We ran HSE06 on In1 Lu1 O3 (100) (Pnma, no. 62) (t_film = 11.4 Å) and found that its ionization potential is 6.8 eV.
When a neutral N interstitial in Ir3CuAl4 (P4/mmm) (32-atom cell) is calculated with PBEsol (remark: doubtful: the average over energy may be far from the value at the Fermi level itself, and can even change the other way), the density of states within about 0.4 eV of the Fermi level is 0.217 states/eV per atom.